DFT results

At the LAK with a full core hole on r²SCAN geometries level, an O atom (neighbours Ga at 1.85 Å (which has 4 O), Zn at 1.94 Å (4 O), In at 2.15 Å (4 O); 2.47 Å from the defect) at an O vacancy (charge +2; the missing O was bonded to 1 In, 1 Ga and 1 Zn; nearest metals In at 2.3 Å, Zn at 2.4 Å, Ga at 2.8 Å, In at 3.1 Å and Ga at 3.4 Å) in InGaZnO4 in a low-density amorphous state at 5.24 g/cm³ (broadened by 1 eV, energy scale aligned to the experimental peak of ZnO) (remark: such values missed their lab check; a learned potential made the glass) shows an O K-edge absorption threshold (taken at a cross-section of 0.25 Mb) of 531.45 eV, a centroid energy of the O K-edge absorption spectrum between 528 and 548 eV of 538.18 eV, an oxygen K-edge absorption peak energy (1st of 4 peaks) of 532.8 eV, an energy of the 2nd of 4 peaks in the O K-edge XANES of 534.4 eV, an O K-edge XANES peak position (peak 3 of 4) of 537.0 eV and an O K-edge XAS peak position (4th of 4 peaks) of 544.0 eV.
At the r²SCAN with a full core hole level, an O atom (neighbours Ga at 1.84 Å (which has 4 O), Ga at 1.85 Å (4 O), In at 2.12 Å (6 O)) in amorphous indium gallium oxide with an atomic In:Ga ratio of 1:1 (pristine structure from quench run 1, 1 eV line broadening, absolute energy scale set by the measured peak of ZnO) (remark: such values missed their lab check; a learned potential made the glass) shows an O K-edge absorption threshold (taken at a cross-section of 0.25 Mb) of 532.34 eV, a centroid energy of the O K-edge absorption spectrum between 528 and 548 eV of 539.00 eV, an oxygen K-edge absorption peak energy (1st of 3 peaks) of 534.0 eV, an energy of the 2nd of 3 peaks in the O K-edge XANES of 536.4 eV and an O K-edge XANES peak position (peak 3 of 3) of 538.7 eV.
At the r²SCAN with half a core hole level, an O atom (neighbours Ga at 1.85 Å (which has 4 O), Zn at 1.95 Å (4 O), In at 2.24 Å (6 O), In at 2.30 Å (5 O)) in amorphous In-Ga-Zn oxide (In:Ga:Zn = 3:1:1) (defect-free, quenched sample 4, 1 eV broadening, energy scale calibrated to ZnO's measured peak) (remark: such values missed their lab check; a learned potential made the glass) shows an O K-edge absorption threshold (taken at a cross-section of 0.25 Mb) of 532.03 eV, a centroid energy of the O K-edge absorption spectrum between 528 and 548 eV of 538.94 eV, an oxygen K-edge absorption peak energy (1st of 4 peaks) of 534.8 eV, an energy of the 2nd of 4 peaks in the O K-edge XANES of 537.3 eV, an O K-edge XANES peak position (peak 3 of 4) of 540.1 eV and an O K-edge XAS peak position (4th of 4 peaks) of 546.8 eV.
According to LAK with a full core hole on r²SCAN geometries, an O atom (of a hydroxyl; neighbours Zn at 2.01 Å (which has 4 O), In at 2.29 Å (6 O), In at 2.40 Å (5 O); H at 0.993 Å; 0.99 Å from the defect) at interstitial H (charge +1; as a hydroxyl; nearest metals Zn at 2.3 Å, Zn at 2.3 Å, In at 2.6 Å, Ga at 2.8 Å and In at 3.0 Å) in amorphous oxide with a metal composition of In:Ga:Zn = 2:1:1 (broadened by 1 eV, energy scale aligned to the experimental peak of ZnO) (remark: such values missed their lab check; a learned potential made the glass) has an O K-edge absorption threshold (taken at a cross-section of 0.25 Mb) of 533.45 eV, a centroid energy of the O K-edge absorption spectrum between 528 and 548 eV of 538.98 eV, an oxygen K-edge absorption peak energy (1st of 2 peaks) of 535.4 eV and an energy of the 2nd of 2 peaks in the O K-edge XANES of 539.3 eV.
At the r²SCAN with a full core hole level, an O atom (neighbours Ga at 1.85 Å (which has 4 O), In at 2.10 Å (6 O), In at 2.18 Å (6 O)) in amorphous oxide with a metal composition of In:Ga:Zn = 10:1:1 (pristine structure from quench run 2, 1 eV line broadening, absolute energy scale set by the measured peak of ZnO) (remark: such values missed their lab check; a learned potential made the glass) shows an O K-edge absorption threshold (taken at a cross-section of 0.25 Mb) of 531.95 eV, a centroid energy of the O K-edge absorption spectrum between 528 and 548 eV of 538.43 eV, an oxygen K-edge absorption peak energy (1st of 4 peaks) of 533.7 eV, an energy of the 2nd of 4 peaks in the O K-edge XANES of 536.9 eV, an O K-edge XANES peak position (peak 3 of 4) of 540.8 eV and an O K-edge XAS peak position (4th of 4 peaks) of 545.4 eV.
According to r²SCAN with half a core hole, an O atom (neighbours In at 2.09 Å (which has 6 O), In at 2.14 Å (5 O), In at 2.17 Å (6 O), In at 2.20 Å (5 O); 3.01 Å from the defect) at an O vacancy (charge 0; the missing O was bonded to 4 In; nearest metals In at 1.6 Å, In at 1.8 Å, In at 2.2 Å, In at 2.5 Å and In at 3.6 Å) in In2O3 in the amorphous state (broadened by 1 eV, energy scale aligned to the experimental peak of ZnO) (remark: such values missed their lab check; a learned potential made the glass) has an O K-edge absorption threshold (taken at a cross-section of 0.25 Mb) of 531.25 eV, a centroid energy of the O K-edge absorption spectrum between 528 and 548 eV of 538.75 eV, an oxygen K-edge absorption peak energy (1st of 2 peaks) of 533.6 eV and an energy of the 2nd of 2 peaks in the O K-edge XANES of 538.5 eV.
According to r²SCAN with half a core hole, an O atom (of a hydroxyl; neighbours In at 2.12 Å (which has 5 O), In at 2.21 Å (6 O), Zn at 2.36 Å (5 O); H at 0.984 Å; 0.98 Å from the defect) at interstitial H (charge +1; as a hydroxyl; nearest metals Ga at 2.5 Å, In at 2.5 Å, In at 2.5 Å, Zn at 2.7 Å and In at 3.3 Å) in amorphous In-Ga-Zn oxide (In:Ga:Zn = 4:1:1) (1 eV broadening, energy scale calibrated to ZnO's measured peak) (remark: such values missed their lab check; a learned potential made the glass) has an O K-edge absorption threshold (taken at a cross-section of 0.25 Mb) of 533.22 eV, a centroid energy of the O K-edge absorption spectrum between 528 and 548 eV of 539.94 eV, an oxygen K-edge absorption peak energy (1st of 4 peaks) of 534.9 eV, an energy of the 2nd of 4 peaks in the O K-edge XANES of 537.8 eV, an O K-edge XANES peak position (peak 3 of 4) of 539.7 eV and an O K-edge XAS peak position (4th of 4 peaks) of 542.9 eV.
At the r²SCAN with half a core hole level, an O atom (neighbours Zn at 2.02 Å (which has 4 O), In at 2.11 Å (6 O), In at 2.14 Å (6 O), In at 2.19 Å (6 O)) in amorphous indium zinc oxide with an atomic In:Zn ratio of 1:1 (pristine structure from quench run 3, 1 eV line broadening, absolute energy scale set by the measured peak of ZnO) (remark: such values missed their lab check; a learned potential made the glass) shows an O K-edge absorption threshold (taken at a cross-section of 0.25 Mb) of 531.44 eV, a centroid energy of the O K-edge absorption spectrum between 528 and 548 eV of 538.56 eV and an E_peak of the O K-edge absorption (single peak) of 538.0 eV.
At the r²SCAN with a full core hole level, an O atom (neighbours Ga at 1.83 Å (which has 3 O), Zn at 2.04 Å (4 O), Zn at 2.12 Å (4 O), Zn at 2.21 Å (3 O); 2.49 Å from the defect) at an O vacancy (charge 0; the missing O was bonded to 1 Ga and 3 Zn; nearest metals Zn at 1.4 Å, Zn at 1.6 Å, Zn at 2.0 Å, Ga at 2.5 Å and Zn at 2.9 Å) in amorphous In-Ga-Zn oxide (In:Ga:Zn = 1:3:6) (1 eV broadening, energy scale calibrated to ZnO's measured peak) (remark: such values missed their lab check; a learned potential made the glass) shows an O K-edge absorption threshold (taken at a cross-section of 0.25 Mb) of 531.40 eV, a centroid energy of the O K-edge absorption spectrum between 528 and 548 eV of 538.44 eV, an oxygen K-edge absorption peak energy (1st of 4 peaks) of 533.6 eV, an energy of the 2nd of 4 peaks in the O K-edge XANES of 537.1 eV, an O K-edge XANES peak position (peak 3 of 4) of 539.7 eV and an O K-edge XAS peak position (4th of 4 peaks) of 545.5 eV.
According to r²SCAN with half a core hole, an O atom (neighbours Ga at 1.86 Å (which has 4 O), In at 2.13 Å (5 O), In at 2.21 Å (5 O); 2.43 Å from the defect) at an O vacancy (charge +2; the missing O was bonded to 3 In and 1 Ga; nearest metals In at 2.2 Å, Ga at 2.3 Å, In at 2.3 Å, In at 2.8 Å and Ga at 3.1 Å) in amorphous In-Ga oxide (In:Ga = 3:1) (1 eV broadening, energy scale calibrated to ZnO's measured peak) (remark: such values missed their lab check; a learned potential made the glass) has an O K-edge absorption threshold (taken at a cross-section of 0.25 Mb) of 531.56 eV, a centroid energy of the O K-edge absorption spectrum between 528 and 548 eV of 538.42 eV, an oxygen K-edge absorption peak energy (1st of 3 peaks) of 534.8 eV, an energy of the 2nd of 3 peaks in the O K-edge XANES of 537.3 eV and an O K-edge XANES peak position (peak 3 of 3) of 538.6 eV.
According to LAK with a full core hole on r²SCAN geometries, an O atom (neighbours Ga at 1.87 Å (which has 5 O), Zn at 2.00 Å (4 O), Zn at 2.04 Å (5 O), In at 2.32 Å (6 O)) in amorphous oxide with a metal composition of In:Ga:Zn = 1:1:4 (pristine structure from quench run 1, 1 eV line broadening, absolute energy scale set by the measured peak of ZnO) (remark: such values missed their lab check; a learned potential made the glass) has an O K-edge absorption threshold (taken at a cross-section of 0.25 Mb) of 531.96 eV, a centroid energy of the O K-edge absorption spectrum between 528 and 548 eV of 538.82 eV, an oxygen K-edge absorption peak energy (1st of 4 peaks) of 533.9 eV, an energy of the 2nd of 4 peaks in the O K-edge XANES of 536.6 eV, an O K-edge XANES peak position (peak 3 of 4) of 539.9 eV and an O K-edge XAS peak position (4th of 4 peaks) of 543.7 eV.
According to LAK with a full core hole on r²SCAN geometries, an O atom (neighbours In at 1.99 Å (which has 5 O), In at 2.04 Å (6 O), In at 2.11 Å (6 O)) in amorphous oxide with a metal composition of In:Ga:Zn = 5:1:3 (pristine structure from quench run 4, 1 eV line broadening, absolute energy scale set by the measured peak of ZnO) (remark: such values missed their lab check; a learned potential made the glass) has an O K-edge absorption threshold (taken at a cross-section of 0.25 Mb) of 531.24 eV, a centroid energy of the O K-edge absorption spectrum between 528 and 548 eV of 538.61 eV, an oxygen K-edge absorption peak energy (1st of 4 peaks) of 533.1 eV, an energy of the 2nd of 4 peaks in the O K-edge XANES of 538.0 eV, an O K-edge XANES peak position (peak 3 of 4) of 544.1 eV and an O K-edge XAS peak position (4th of 4 peaks) of 546.6 eV.
According to LAK with a full core hole on r²SCAN geometries, an O atom (neighbours Zn at 1.97 Å (which has 4 O), Zn at 2.02 Å (4 O), In at 2.11 Å (5 O), Zn at 2.12 Å (5 O)) in amorphous oxide with a metal composition of In:Ga:Zn = 5:1:6 (pristine structure from quench run 1, 1 eV line broadening, absolute energy scale set by the measured peak of ZnO) (remark: such values missed their lab check; a learned potential made the glass) has an O K-edge absorption threshold (taken at a cross-section of 0.25 Mb) of 531.50 eV, a centroid energy of the O K-edge absorption spectrum between 528 and 548 eV of 538.45 eV, an oxygen K-edge absorption peak energy (1st of 3 peaks) of 533.6 eV, an energy of the 2nd of 3 peaks in the O K-edge XANES of 537.6 eV and an O K-edge XANES peak position (peak 3 of 3) of 540.8 eV.
According to r²SCAN with half a core hole, an O atom (neighbours Ga at 1.80 Å (which has 4 O), In at 2.11 Å (5 O), In at 2.17 Å (5 O); 1.6 Å from the defect) at an O vacancy (charge +2; the missing O was bonded to 2 In, 1 Ga and 1 Zn; nearest metals Zn at 2.0 Å, Ga at 2.4 Å, In at 2.4 Å, In at 2.4 Å and Zn at 3.2 Å) in amorphous oxide with a metal composition of In:Ga:Zn = 2:1:2 (broadened by 1 eV, energy scale aligned to the experimental peak of ZnO) (remark: such values missed their lab check; a learned potential made the glass; includes a lasting rearrangement of the glass) has an O K-edge absorption threshold (taken at a cross-section of 0.25 Mb) of 531.80 eV, a centroid energy of the O K-edge absorption spectrum between 528 and 548 eV of 538.89 eV, an oxygen K-edge absorption peak energy (1st of 4 peaks) of 533.9 eV, an energy of the 2nd of 4 peaks in the O K-edge XANES of 536.4 eV, an O K-edge XANES peak position (peak 3 of 4) of 540.8 eV and an O K-edge XAS peak position (4th of 4 peaks) of 545.8 eV.
At the r²SCAN with half a core hole level, an O atom (of a hydroxyl; neighbours Zn at 1.94 Å (which has 4 O), Zn at 1.97 Å (4 O), Zn at 2.09 Å (4 O); H at 1.015 Å; 1.02 Å from the defect) at interstitial H (charge +1; as a hydroxyl; nearest metals Zn at 2.4 Å, Zn at 2.5 Å, Zn at 2.5 Å, Zn at 2.5 Å and In at 2.6 Å) in amorphous In-Zn oxide (In:Zn = 1:3) (1 eV broadening, energy scale calibrated to ZnO's measured peak) (remark: such values missed their lab check; a learned potential made the glass) shows an O K-edge absorption threshold (taken at a cross-section of 0.25 Mb) of 533.62 eV, a centroid energy of the O K-edge absorption spectrum between 528 and 548 eV of 540.67 eV, an oxygen K-edge absorption peak energy (1st of 3 peaks) of 538.7 eV, an energy of the 2nd of 3 peaks in the O K-edge XANES of 542.1 eV and an O K-edge XANES peak position (peak 3 of 3) of 545.8 eV.
According to r²SCAN with half a core hole, the mean spectrum of 32 random O atoms in amorphous In-Ga-Zn oxide (In:Ga:Zn = 1:2:1) (defect-free, 1 eV broadening, energy scale calibrated to ZnO's measured peak) (remark: such values missed their lab check; a learned potential made the glass) has an O K-edge absorption threshold (taken at a cross-section of 0.25 Mb) of 532.09 eV, a centroid energy of the O K-edge absorption spectrum between 528 and 548 eV of 538.94 eV, an oxygen K-edge absorption peak energy (1st of 2 peaks) of 535.2 eV and an energy of the 2nd of 2 peaks in the O K-edge XANES of 537.8 eV.